Computed values

r²SCAN predicts that BeHCl (P2_12_12_1, no. 19) has a volume of 14 Å³/atom.
r²SCAN gives Na5AgSb2S6 (Pm, no. 6) a formation energy of -0.9 eV/atom.